Simulation summary

Crystal & Space group & Case & Functional & Remark & Result \\
\hline
Al-terminated θ-CuAl2(110) / about 5 Å of melt-quenched TaN / Al-terminated θ-CuAl2(110) junction & - & best of 3 small samples by total energy, bottom/middle/top order, close-packed rows ∥ close-packed rows & r2SCAN meta-GGA & this method missed its lab check; a learned potential made the glass; the film has reacted with the leads & unrelaxed work of separation at the weakest rigid cut 2.47 J m⁻²; relaxed W$_{sep}$ at the weakest rigid cut 2.37 J m⁻²; rigid work of separation (between the lower CuAl2 and the TaN) 3.62 J/m²; rigid work of separation (between the TaN and the upper CuAl2) 2.85 J/m² \\
body-centred cubic Mo(110) / melt-quenched W$_{2}$C / body-centred cubic Mo(110) structure with a W$_{2}$C thickness near 10 Å & - & best of 3 small samples by total energy, bottom/middle/top order, close-packed rows ∥ close-packed rows & DFT (PBEsol) & the same calculation in r2SCAN missed its lab check; a learned potential made the glass; the film has reacted with the leads & unrelaxed work of separation at the weakest rigid cut 6.14 J m⁻²; relaxed W$_{sep}$ at the weakest rigid cut 5.22 J m⁻²; rigid W$_{sep}$ at the lower Mo/W$_{2}$C interface 7.04 J m⁻²; rigid work of separation between the W$_{2}$C and the upper Mo 6.90 J m⁻² \\
body-centred cubic Mo(110) / melt-quenched W$_{2}$N / body-centred cubic Mo(110) structure with a W$_{2}$N thickness near 10 Å & - & best of 3 small samples by total energy, bottom/middle/top order, close-packed rows ∥ close-packed rows & RPBE & the same calculation in r2SCAN missed its lab check; a learned potential made the glass; the film has reacted with the leads & unrelaxed work of separation at the weakest rigid cut 4.17 J m⁻²; relaxed W$_{sep}$ at the weakest rigid cut 3.11 J m⁻²; rigid W$_{sep}$ at the lower Mo/W$_{2}$N interface 4.26 J m⁻²; rigid work of separation between the W$_{2}$N and the upper Mo 4.81 J m⁻² \\
CsCl-type NiAl(110) / about 10 Å of melt-quenched Ta2N / CsCl-type NiAl(110) junction & - & best of 3 small samples by total energy, bottom/middle/top order, close-packed rows ∥ close-packed rows & RPBE & the same calculation in r2SCAN missed its lab check; a learned potential made the glass; the film is partly ordered & unrelaxed work of separation at the weakest rigid cut 2.69 J m⁻²; relaxed W$_{sep}$ at the weakest rigid cut 1.97 J m⁻²; rigid work of separation (between the lower NiAl and the Ta2N) 3.37 J/m²; rigid work of separation (between the Ta2N and the upper NiAl) 2.69 J/m² \\
body-centred cubic Mo(110) / melt-quenched Ta$_{2}$N / body-centred cubic Mo(110) structure with a Ta$_{2}$N thickness near 10 Å & - & best of 3 small samples by total energy, bottom/middle/top order, close-packed rows ∥ close-packed rows & RPBE & the same calculation in r2SCAN missed its lab check; a learned potential made the glass; the film has reacted with the leads & unrelaxed work of separation at the weakest rigid cut 4.32 J m⁻²; relaxed W$_{sep}$ at the weakest rigid cut 3.21 J m⁻²; rigid W$_{sep}$ at the lower Mo/Ta$_{2}$N interface 4.80 J m⁻²; rigid work of separation between the Ta$_{2}$N and the upper Mo 5.23 J m⁻² \\
CaF$_{2}$ (calcium difluoride) & No. 225 & mode I cleavage on (211), fluorite structure, cleaved between atomic layers 1.11 Å apart, both surfaces terminated by Ca and F & r2SCAN+rVV10 on r2SCAN geometries & not checked against measurements & sum of the unrelaxed surface energies of the two cleavage faces (γ$_{1}$ + γ$_{2}$) 3.06 J m⁻²; peak cohesive stress in unrelaxed cleavage, approximated by the stress at r2SCAN's peak-stress opening 15.5 GPa \\
Si-terminated fluorite CoSi2(111) / about 10 Å of melt-quenched TaN / Si-terminated fluorite CoSi2(111) junction & - & mean of 3 small samples, listed from the bottom up, close-packed rows parallel, the two leads aligned & r2SCAN meta-GGA & this method missed its lab check; a learned potential made the glass & unrelaxed work of separation at the weakest rigid cut 3.43 J m⁻²; relaxed W$_{sep}$ at the weakest rigid cut 3.08 J m⁻² \\
the L12 Al3Sc(111) / about 5 Å of melt-quenched TiN / L12 Al3Sc(111) junction & - & the lowest in energy of 3 small samples, listed from the bottom up, close-packed rows parallel, the two leads aligned & RPBE & the same calculation in r2SCAN missed its lab check; a learned potential made the glass; the film has reacted with the leads & unrelaxed work of separation at the weakest rigid cut 2.13 J m⁻²; relaxed W$_{sep}$ at the weakest rigid cut 2.00 J m⁻²; rigid work of separation (between the lower Al3Sc and the TiN) 3.28 J/m²; rigid work of separation (between the TiN and the upper Al3Sc) 5.16 J/m² \\
the fcc Ir(111) / about 10 Å of melt-quenched TiN / fcc Ir(111) junction & - & the lowest in energy of 3 small samples, listed from the bottom up, close-packed rows parallel, the two leads aligned & RPBE & the same calculation in r2SCAN missed its lab check; a learned potential made the glass; the film is partly ordered & unrelaxed work of separation at the weakest rigid cut 3.33 J m⁻²; relaxed W$_{sep}$ at the weakest rigid cut 3.12 J m⁻²; rigid W$_{sep}$ at the lower Ir/TiN interface 3.70 J m⁻²; rigid work of separation between the TiN and the upper Ir 4.31 J m⁻² \\
C & P63/mmc & cleavage on the (10-10) plane, graphitic structure, a cut that shares one atomic plane's atoms between the two sides & optB88-vdW on rescaled r2SCAN+rVV10 geometries & not checked against measurements; this cut was chosen for its relaxed work, and a flat one may break fewer bonds & sum of the unrelaxed surface energies of the two cleavage faces (γ$_{1}$ + γ$_{2}$) 12.15 J m⁻²; critical cleavage stress σ$_{c}$ (rigid blocks, estimated at the separation where the r2SCAN+rVV10 stress peaks) 104.4 GPa \\
fcc Cu(111) leads across roughly 10 Å of liquid-quenched Ti$_{3}$SiN$_{4}$ & - & lowest total energy of 3 small trial structures, bottom layer first, close-packed directions parallel, both leads aligned with one another & DFT (PBEsol) & the same calculation in r2SCAN missed its lab check; a learned potential made the glass & unrelaxed work of separation at the weakest rigid cut 2.13 J m⁻²; relaxed W$_{sep}$ at the weakest rigid cut 1.53 J m⁻²; rigid W$_{sep}$ at the lower Cu/Ti$_{3}$SiN$_{4}$ interface 2.83 J m⁻²; rigid work of separation between the Ti$_{3}$SiN$_{4}$ and the upper Cu 2.13 J m⁻² \\
the fcc Ir(111) / about 10 Å of melt-quenched TaN / fcc Ir(111) junction & - & the lowest in energy of 3 small samples, listed from the bottom up, close-packed rows parallel, the two leads aligned & RPBE & the same calculation in r2SCAN missed its lab check; a learned potential made the glass; the film is partly ordered & unrelaxed work of separation at the weakest rigid cut 2.98 J m⁻²; relaxed W$_{sep}$ at the weakest rigid cut 2.78 J m⁻²; rigid W$_{sep}$ at the lower Ir/TaN interface 5.84 J m⁻²; rigid work of separation between the TaN and the upper Ir 5.89 J m⁻² \\
the hcp Ru(0001) / about 10 Å of melt-quenched Ta3SiN2 / hcp Ru(0001) junction & - & the lowest in energy of 3 small samples, listed from the bottom up, close-packed rows parallel & r2SCAN meta-GGA & this method missed its lab check; a learned potential made the glass & unrelaxed work of separation at the weakest rigid cut 4.68 J m⁻²; relaxed W$_{sep}$ at the weakest rigid cut 4.27 J m⁻²; rigid W$_{sep}$ at the lower Ru/Ta$_{3}$SiN$_{2}$ interface 4.68 J m⁻²; rigid work of separation between the Ta$_{3}$SiN$_{2}$ and the upper Ru 5.14 J m⁻² \\
LiNbO$_{3}$ (LN) & No. 161 & mode I cleavage on (11$\bar{2}$0), LiNbO3-type structure, a corrugated cut whose sides interlock by 0.73 Å, with O outermost on both sides & r2SCAN+rVV10 on r2SCAN geometries & not checked against measurements; this cut was chosen for its relaxed work, and a flat one may break fewer bonds & sum of the unrelaxed surface energies of the two cleavage faces (γ$_{1}$ + γ$_{2}$) 4.46 J m⁻²; peak cohesive stress in unrelaxed cleavage, approximated by the stress at r2SCAN's peak-stress opening 28.1 GPa \\
body-centred cubic Mo(110) / melt-quenched Ti$_{3}$SiN$_{4}$ / body-centred cubic Mo(110) structure with a Ti$_{3}$SiN$_{4}$ thickness near 10 Å & - & best of 3 small samples by total energy, bottom/middle/top order, close-packed rows ∥ close-packed rows & r2SCAN meta-GGA & this method missed its lab check; a learned potential made the glass & unrelaxed work of separation at the weakest rigid cut 4.03 J m⁻²; relaxed W$_{sep}$ at the weakest rigid cut 2.72 J m⁻²; rigid W$_{sep}$ at the lower Mo/Ti$_{3}$SiN$_{4}$ interface 6.50 J m⁻²; rigid work of separation between the Ti$_{3}$SiN$_{4}$ and the upper Mo 5.44 J m⁻² \\
fcc Rh(111) leads across roughly 10 Å of liquid-quenched Ti$_{3}$SiN$_{4}$ & - & lowest total energy of 3 small trial structures, bottom layer first, close-packed directions parallel, both leads aligned with one another & DFT (PBEsol) & the same calculation in r2SCAN missed its lab check; a learned potential made the glass & unrelaxed work of separation at the weakest rigid cut 4.13 J m⁻²; relaxed W$_{sep}$ at the weakest rigid cut 3.94 J m⁻²; rigid W$_{sep}$ at the lower Rh/Ti$_{3}$SiN$_{4}$ interface 4.63 J m⁻²; rigid work of separation between the Ti$_{3}$SiN$_{4}$ and the upper Rh 5.18 J m⁻² \\